Relaxed structures from a DFT study of interstitial F at the Ga core of the 90° Shockley partial in GaAs (F-43m)

They can include metastable forms and reference structures, such as a clean host or a free molecule. Learned potentials proposed many of the starting structures, and made any amorphous part.

The defect in the dipole's cell (As288FGa288, charge -1), relaxed in r2SCAN:
577
Lattice="19.6274 -19.6999 0.0151 21.968 19.6999 -0.0305 0 0 16.0337" pbc="T T T"
As 20.429 -16.825 0.011
Ga 22.724 -15.999 0.01
As 15.678 -13.53 0.01
As 22.619 -13.541 0.007
Ga 18.001 -12.71 0.012
As 10.981 -10.247 0.021
As 17.97 -10.25 0.008
Ga 20.292 -9.435 0.006
As 20.326 -6.976 0.006
As 27.201 -6.989 -0.001
Ga 22.644 -6.153 0.003
Ga 29.507 -6.206 0.017
Ga 8.595 -6.11 0.017
Ga 15.706 -6.137 0.001
As 8.504 -3.657 0.017
As 22.765 -3.692 0.001
As 29.561 -3.745 0.012
Ga 3.809 -2.862 0.015
Ga 18.191 -2.866 0.001
Ga 25.084 -2.861 -0.007
As 18.535 -0.422 0
Ga 1.105 0.417 0.022
As 35.443 2.829 0.003
As 21.144 2.873 -0.004
As 14.418 2.954 0.005
Ga 16.669 3.738 0.006
Ga 23.472 3.71 -0.007
Ga 37.756 3.712 -0.012
As 30.602 6.11 0.03
As 16.702 6.181 -0.001
As 23.583 6.165 -0.003
Ga 18.992 6.985 -0.003
Ga 25.911 6.98 0.001
Ga 32.938 6.964 -0.001
As 12.131 9.319 -0.015
As 19.022 9.436 0.001
As 25.947 9.44 -0.002
Ga 14.392 10.186 0.024
Ga 21.316 10.264 -0.007
Ga 28.271 10.266 0.01
As 21.279 12.72 -0.01
As 28.246 12.729 -0.006
Ga 16.68 13.458 -0.01
Ga 23.581 13.545 -0.013
As 23.472 16.001 -0.022
Ga 18.845 16.798 -0.021
As 3.445 -0.413 0.078
Ga 7.912 0.43 0.054
Ga 30.586 3.624 0.085
As 14.4 12.633 0.067
Ga 31.87 -3.018 0.214
Ga 13.902 0.6 0.28
As 32.427 -0.627 0.723
Ga 11.646 0.595 1.307
As 34.721 -0.616 1.741
Ga 12.181 -6.045 1.943
As 12.243 -3.568 1.852
As 28.791 -0.473 1.948
Ga 24.327 0.429 1.932
Ga 6.501 3.745 1.945
Ga 13.177 3.818 1.921
As 16.979 -16.815 2.011
Ga 19.286 -15.985 2.016
As 19.168 -13.533 2.013
As 26.021 -13.51 1.999
Ga 14.472 -12.741 2.016
Ga 21.475 -12.717 2.009
As 14.467 -10.26 2.009
As 21.44 -10.261 2.007
As 28.302 -10.236 1.999
Ga 30.631 -9.527 1.969
Ga 9.817 -9.382 2.03
Ga 16.804 -9.432 2.014
Ga 23.744 -9.436 2.007
As 30.604 -7.092 2.004
As 16.842 -6.965 2.019
As 23.77 -6.982 2.005
As 9.83 -6.893 2.016
Ga 19.18 -6.152 2.012
Ga 26.074 -6.174 2
As 5.026 -3.665 2.027
As 19.308 -3.691 2.017
As 26.166 -3.715 1.998
Ga 35.103 -3.037 2.007
Ga 21.644 -2.856 2.001
Ga 28.47 -2.932 2.012
Ga 14.689 -2.814 1.984
As 21.974 -0.408 1.984
Ga 17.503 0.412 2.033
Ga 39.27 0.432 1.971
As 4.238 2.873 2
As 10.938 2.877 1.953
As 17.735 2.868 2.017
As 24.639 2.876 1.987
Ga 34.154 3.577 2.008
Ga 20.029 3.699 2.01
Ga 27.009 3.674 1.997
As 27.089 6.143 1.999
As 34.1 6.078 1.995
As 13.288 6.245 2.032
As 20.129 6.155 2
Ga 29.436 6.95 2.04
Ga 8.663 7.038 1.961
Ga 15.576 6.983 2.018
Ga 22.433 6.989 2.001
As 15.579 9.421 2.018
As 22.472 9.447 2
As 29.463 9.436 2.014
Ga 17.864 10.239 2.004
Ga 24.785 10.275 2.001
As 17.83 12.688 2.005
As 24.761 12.735 1.995
Ga 20.113 13.524 1.995
Ga 27.079 13.575 2.001
As 20.002 15.978 1.983
Ga 22.282 16.818 1.98
As 21.954 19.274 1.985
Ga 32.886 -6.309 2.11
Ga 7.348 -2.783 2.063
As 15.218 -0.412 2.076
Ga 4.652 0.426 2.063
As 31.708 2.775 2.137
As 32.852 -3.875 2.238
As 7.035 -0.332 2.196
Ga 31.034 0.399 2.453
As 11.769 -0.376 3.641
Ga 11.202 -2.754 3.92
As 38.071 -0.43 3.913
Ga 27.646 0.409 3.902
Ga 35.689 0.416 3.879
As 14.277 2.869 3.945
Ga 9.847 3.788 3.946
As 9.845 6.228 3.931
As 20.436 -16.824 4.019
Ga 22.731 -15.996 4.021
As 15.675 -13.542 4.015
As 22.607 -13.545 4.019
Ga 17.999 -12.718 4.015
Ga 24.897 -12.725 4.013
As 10.982 -10.258 4.026
As 17.972 -10.26 4.013
As 24.864 -10.276 4.01
Ga 27.158 -9.468 4.003
Ga 13.306 -9.384 4.005
Ga 20.292 -9.442 4.011
As 20.329 -6.984 4.01
As 27.155 -7.036 4.009
As 13.325 -6.898 3.983
Ga 29.468 -6.339 4.006
Ga 22.642 -6.154 4.007
Ga 15.684 -6.111 4.024
Ga 8.675 -5.994 4.027
As 29.46 -3.92 4
As 36.233 -3.77 4.031
As 22.761 -3.698 4.002
As 15.783 -3.649 4.034
As 8.703 -3.49 4.031
Ga 3.784 -2.874 4.018
Ga 25.075 -2.874 3.998
Ga 18.164 -2.848 4.019
As 3.443 -0.42 4.016
As 25.348 -0.419 3.973
Ga 1.126 0.422 3.994
Ga 20.875 0.421 4.024
As 28.15 2.832 4.024
As 21.165 2.872 4.008
As 35.413 2.859 3.996
As 7.557 3.002 3.996
Ga 16.569 3.672 4.006
Ga 23.492 3.706 3.998
Ga 37.752 3.7 3.978
As 16.69 6.131 4.012
As 23.598 6.168 3.999
Ga 32.94 6.95 4.008
Ga 12.14 7.018 4.004
Ga 18.982 6.956 4.007
Ga 25.926 6.992 4.001
As 12.12 9.446 4.005
As 19.009 9.411 4.004
As 25.97 9.461 4
Ga 14.433 10.184 4.032
Ga 21.303 10.249 4.004
Ga 28.301 10.307 4.01
As 21.269 12.706 3.999
As 28.307 12.79 3.999
Ga 16.682 13.477 4.017
Ga 23.57 13.534 3.996
As 23.454 15.988 3.986
Ga 18.847 16.817 3.979
As 18.529 -0.407 4.077
Ga 14.063 0.405 4.058
Ga 30.569 3.615 4.132
As 30.597 6.102 4.072
As 14.418 12.618 4.075
Ga 31.669 -3.045 4.241
Ga 8.073 0.616 4.283
As 31.154 -0.639 4.769
Ga 10.314 0.599 5.319
As 28.851 -0.619 5.761
As 34.775 -0.48 5.927
Ga 39.247 0.419 5.927
As 10.943 2.919 5.92
As 16.955 -16.825 6.016
Ga 19.269 -15.997 6.02
As 19.155 -13.542 6.024
As 26.042 -13.503 6.026
Ga 14.507 -12.7 6.018
Ga 21.464 -12.724 6.024
As 21.43 -10.268 6.019
As 28.306 -10.263 6.001
As 14.485 -10.234 6.006
Ga 30.608 -9.485 6.026
Ga 9.818 -9.388 6.03
Ga 16.818 -9.425 6.016
Ga 23.733 -9.445 6.01
As 30.599 -7.053 6.038
As 16.857 -6.967 6.012
As 23.754 -6.993 6.014
As 9.829 -6.899 6.029
Ga 19.19 -6.152 6.013
Ga 26.058 -6.199 6.014
Ga 12.179 -6.053 6.011
As 26.126 -3.752 6.012
As 4.999 -3.696 6.014
As 19.32 -3.698 6.009
As 12.234 -3.57 6.012
Ga 28.425 -3.024 5.983
Ga 21.655 -2.864 6.01
Ga 35.076 -2.945 6.017
Ga 7.307 -2.806 6.013
As 21.992 -0.417 6.018
Ga 24.308 0.441 5.998
As 4.226 2.877 6.018
As 17.7 2.863 6.013
As 24.626 2.886 6.01
Ga 13.241 3.7 5.965
Ga 20.015 3.686 6.006
Ga 26.979 3.702 6.002
Ga 34.233 3.693 6.038
Ga 6.49 3.756 6.025
As 20.129 6.145 6.009
As 13.255 6.154 5.987
As 27.08 6.163 6.012
As 34.153 6.156 6.011
Ga 15.552 6.95 6.011
Ga 8.714 6.993 5.954
Ga 22.436 6.977 6.004
Ga 29.422 6.978 6.048
As 15.57 9.395 6.035
As 22.468 9.435 6.005
As 29.458 9.454 6.022
Ga 17.863 10.215 6.009
Ga 24.782 10.26 6.004
As 17.835 12.663 6.009
As 24.75 12.718 5.999
Ga 20.112 13.527 6.001
Ga 27.066 13.551 5.997
As 20.002 15.986 5.988
Ga 22.284 16.826 5.989
As 21.971 19.285 5.963
Ga 32.896 -6.296 6.089
Ga 14.646 -2.782 6.06
As 6.752 -0.398 6.09
Ga 4.471 0.414 6.054
Ga 17.329 0.418 6.074
As 32.865 -3.859 6.171
As 14.939 -0.336 6.203
As 31.907 2.827 6.151
Ga 32.549 0.444 6.459
As 10.2 -0.387 7.633
Ga 10.816 -2.771 7.914
As 25.508 -0.416 7.939
Ga 27.9 0.42 7.898
Ga 35.928 0.392 7.882
Ga 9.877 3.768 7.932
As 20.424 -16.826 8.028
Ga 22.716 -15.997 8.029
As 15.675 -13.531 8.027
As 22.622 -13.539 8.025
Ga 17.997 -12.71 8.029
Ga 24.908 -12.681 8.018
As 17.969 -10.251 8.026
As 10.981 -10.248 8.038
As 24.877 -10.236 8.017
Ga 13.317 -9.415 8.015
Ga 20.29 -9.434 8.023
Ga 27.184 -9.443 8.006
As 20.325 -6.975 8.024
As 27.2 -6.991 8.016
As 13.359 -6.946 7.991
Ga 22.642 -6.152 8.02
Ga 29.501 -6.198 8.032
Ga 8.597 -6.112 8.034
Ga 15.708 -6.14 8.019
As 36.224 -3.797 8.004
As 8.504 -3.657 8.033
As 15.837 -3.686 8.015
As 22.766 -3.691 8.018
As 29.559 -3.739 8.027
Ga 3.808 -2.864 8.031
Ga 18.195 -2.868 8.018
Ga 25.084 -2.858 8.01
As 18.539 -0.425 8.019
As 38.223 -0.436 7.965
Ga 1.101 0.415 8.036
Ga 20.857 0.422 8.001
As 35.442 2.828 8.02
As 7.628 2.881 8.002
As 21.147 2.871 8.013
As 28.188 2.86 7.983
As 14.361 2.999 8.012
Ga 16.642 3.745 8.018
Ga 23.474 3.709 8.01
Ga 37.754 3.712 8.005
As 30.602 6.109 8.047
As 9.838 6.204 7.962
As 16.713 6.182 8.017
As 23.589 6.164 8.012
Ga 12.139 6.971 7.981
Ga 19.003 6.987 8.012
Ga 25.915 6.98 8.017
Ga 32.938 6.964 8.017
As 12.128 9.406 8
As 19.022 9.436 8.018
As 25.948 9.44 8.014
Ga 14.425 10.197 8.04
Ga 21.317 10.263 8.009
Ga 28.272 10.266 8.027
As 21.278 12.719 8.006
As 28.247 12.729 8.011
Ga 16.683 13.46 8.006
Ga 23.58 13.544 8.004
As 23.47 15.999 7.994
Ga 18.845 16.798 7.996
As 3.441 -0.415 8.091
Ga 7.909 0.401 8.072
Ga 30.587 3.624 8.102
As 14.4 12.639 8.083
Ga 31.87 -3.017 8.23
Ga 13.894 0.617 8.287
As 32.427 -0.626 8.74
Ga 11.647 0.609 9.314
As 34.721 -0.615 9.758
As 12.246 -3.571 9.867
Ga 24.328 0.43 9.95
As 10.974 2.93 9.911
As 16.978 -16.816 10.029
Ga 19.284 -15.985 10.034
As 19.165 -13.534 10.028
As 26.045 -13.508 10.006
Ga 14.471 -12.742 10.034
Ga 21.471 -12.716 10.024
As 14.467 -10.261 10.027
As 21.439 -10.26 10.024
As 28.304 -10.262 10.006
Ga 30.612 -9.504 10.013
Ga 9.818 -9.383 10.047
Ga 16.803 -9.433 10.032
Ga 23.742 -9.434 10.024
As 30.601 -7.076 10.02
As 16.844 -6.967 10.037
As 23.769 -6.98 10.022
As 9.83 -6.893 10.034
Ga 19.18 -6.152 10.03
Ga 26.073 -6.171 10.015
Ga 12.182 -6.049 9.959
As 5.022 -3.668 10.043
As 19.31 -3.693 10.034
As 26.166 -3.713 10.014
Ga 35.103 -3.036 10.024
Ga 21.645 -2.857 10.019
Ga 28.47 -2.931 10.031
Ga 14.69 -2.806 9.996
As 28.791 -0.472 9.966
As 21.976 -0.409 10.002
Ga 17.502 0.412 10.048
Ga 39.269 0.432 9.988
As 4.232 2.872 10.015
As 17.719 2.868 10.024
As 24.641 2.876 10.003
Ga 34.154 3.577 10.025
Ga 6.491 3.75 9.983
Ga 20.02 3.697 10.02
Ga 27.011 3.674 10.014
Ga 13.223 3.808 10.001
As 27.09 6.143 10.017
As 34.1 6.077 10.012
As 13.271 6.231 9.995
As 20.139 6.153 10.012
Ga 8.71 7.002 9.972
Ga 15.575 6.978 10.023
Ga 22.441 6.988 10.015
As 15.578 9.416 10.04
As 22.472 9.447 10.016
As 29.463 9.436 10.031
Ga 17.867 10.236 10.024
Ga 24.785 10.274 10.017
As 17.829 12.686 10.023
As 24.76 12.734 10.012
Ga 20.112 13.522 10.012
Ga 27.078 13.573 10.018
As 20.002 15.977 10
Ga 22.281 16.817 9.997
As 21.954 19.273 10.002
Ga 32.888 -6.306 10.13
Ga 7.344 -2.79 10.079
As 15.212 -0.398 10.082
Ga 4.641 0.424 10.078
Ga 29.437 6.95 10.058
As 7.02 -0.34 10.21
As 31.708 2.775 10.155
As 32.852 -3.873 10.254
Ga 31.034 0.399 10.471
As 11.764 -0.368 11.638
Ga 11.2 -2.749 11.927
As 38.072 -0.429 11.931
Ga 27.646 0.409 11.921
Ga 35.69 0.416 11.896
Ga 9.858 3.787 11.942
As 20.437 -16.824 12.035
Ga 22.732 -15.997 12.041
As 15.675 -13.542 12.032
As 22.607 -13.546 12.027
Ga 17.999 -12.718 12.032
Ga 24.898 -12.726 12.018
As 10.982 -10.258 12.044
As 17.972 -10.26 12.031
As 24.865 -10.276 12.023
Ga 27.16 -9.471 12.011
Ga 13.306 -9.384 12.023
Ga 20.292 -9.442 12.029
As 20.329 -6.984 12.028
As 27.155 -7.037 12.018
As 13.326 -6.897 12
Ga 29.469 -6.339 12.031
Ga 22.642 -6.154 12.025
Ga 15.684 -6.109 12.037
Ga 8.674 -5.992 12.044
As 29.46 -3.92 12.018
As 36.234 -3.768 12.047
As 22.762 -3.697 12.02
As 15.783 -3.646 12.045
As 8.701 -3.487 12.048
Ga 3.783 -2.874 12.036
Ga 25.075 -2.874 12.015
Ga 18.164 -2.847 12.034
As 3.441 -0.421 12.035
As 25.348 -0.419 11.99
Ga 1.125 0.422 12.011
Ga 20.873 0.422 12.039
As 28.15 2.832 12.042
As 14.268 2.885 12.008
As 21.163 2.872 12.017
As 35.413 2.859 12.013
As 7.569 2.992 12.008
Ga 16.564 3.675 12.017
Ga 23.49 3.706 12.011
Ga 37.752 3.7 11.996
As 16.703 6.133 12.013
As 9.851 6.228 11.969
As 23.598 6.168 12.017
Ga 32.94 6.95 12.025
Ga 12.144 7.035 11.981
Ga 18.991 6.958 12.013
Ga 25.926 6.992 12.018
As 19.011 9.413 12.023
As 12.12 9.459 12.021
As 25.97 9.462 12.017
Ga 21.305 10.251 12.02
Ga 28.3 10.307 12.027
As 21.27 12.707 12.016
As 28.307 12.79 12.016
Ga 16.684 13.48 12.035
Ga 23.57 13.534 12.013
As 23.454 15.988 12.003
Ga 18.848 16.818 11.997
As 18.526 -0.405 12.092
Ga 14.056 0.419 12.064
Ga 30.569 3.616 12.15
As 30.596 6.102 12.09
Ga 14.435 10.189 12.054
As 14.419 12.622 12.094
Ga 31.669 -3.045 12.259
Ga 8.063 0.596 12.292
As 31.154 -0.639 12.787
Ga 10.301 0.585 13.316
As 28.852 -0.621 13.779
As 34.775 -0.48 13.944
Ga 39.248 0.42 13.945
As 10.926 2.878 13.898
As 13.31 6.212 13.923
As 16.957 -16.824 14.033
Ga 19.271 -15.997 14.038
As 19.158 -13.542 14.039
As 26.021 -13.511 14.03
Ga 14.508 -12.699 14.036
Ga 21.468 -12.725 14.037
As 21.432 -10.269 14.035
As 14.486 -10.233 14.023
As 28.306 -10.243 14.01
Ga 9.818 -9.386 14.047
Ga 16.819 -9.423 14.033
Ga 23.735 -9.447 14.027
As 16.857 -6.964 14.027
As 23.756 -6.995 14.03
As 9.829 -6.897 14.045
Ga 19.19 -6.151 14.031
Ga 26.061 -6.203 14.028
Ga 12.177 -6.047 14.025
As 26.127 -3.755 14.028
As 5 -3.695 14.032
As 19.319 -3.696 14.026
As 12.231 -3.563 14.023
Ga 28.426 -3.026 14.003
Ga 21.653 -2.862 14.027
Ga 35.076 -2.945 14.035
Ga 7.307 -2.801 14.033
As 21.989 -0.415 14.035
Ga 24.306 0.441 14.015
As 4.236 2.878 14.031
As 17.707 2.865 14.021
As 24.623 2.886 14.025
Ga 20.017 3.687 14.016
Ga 26.977 3.703 14.019
As 20.124 6.147 14.025
As 27.078 6.164 14.03
As 34.154 6.156 14.028
Ga 8.671 7.021 13.967
Ga 15.585 6.982 14.006
Ga 22.432 6.977 14.021
As 22.468 9.436 14.022
As 29.457 9.455 14.039
Ga 17.87 10.229 14.028
Ga 24.781 10.26 14.021
As 17.841 12.674 14.026
As 24.75 12.719 14.015
Ga 20.116 13.533 14.018
Ga 27.066 13.552 14.014
As 20.005 15.991 14.006
Ga 22.287 16.829 14.007
As 21.973 19.288 13.982
Ga 30.625 -9.503 14.075
As 30.602 -7.065 14.056
Ga 32.894 -6.297 14.111
Ga 14.645 -2.78 14.069
As 6.75 -0.395 14.115
Ga 4.471 0.416 14.073
Ga 17.322 0.422 14.088
Ga 6.512 3.744 14.053
Ga 34.233 3.694 14.055
Ga 13.202 3.755 14.068
Ga 29.42 6.978 14.066
As 15.582 9.419 14.057
As 32.865 -3.86 14.189
As 14.932 -0.337 14.21
As 31.907 2.827 14.169
Ga 32.549 0.444 14.477
As 10.198 -0.386 15.643
Ga 10.813 -2.764 15.929
Ga 27.899 0.42 15.914
Ga 35.928 0.392 15.899
F 12.058 4.641 15.906
Ga 24.905 -12.684 16.032
As 24.878 -10.238 16.033
Ga 13.316 -9.412 16.031
Ga 27.184 -9.44 16.022
As 13.357 -6.941 16.007
As 36.225 -3.797 16.021
As 15.833 -3.683 16.029
As 25.508 -0.418 15.955
As 38.223 -0.436 15.982
Ga 20.854 0.424 16.018
As 7.674 2.902 16.02
As 28.186 2.86 15.999
Ga 9.979 3.823 15.959
As 9.738 6.262 15.984
Ga 12.118 6.781 15.98
